Computed values

* Ag<sub>4</sub>BiSb<sub>3</sub>O<sub>4</sub>S<sub>4</sub> (No. 107): vdW-DF2 (remark: doubtful: it includes the strain energy of another functional's geometry) E<sub>form</sub> -0.52 eV atom⁻¹